Calculated properties

r2SCAN predicts that Co_Sc at the Σ3 (112)[1-10] STGB in L1₂ Al3Sc (1.22 solute atoms per nm²) has a minimum Co-Al distance of 2.42 Å and an expansion normal to the boundary relative to the clean boundary of -0.17 Å.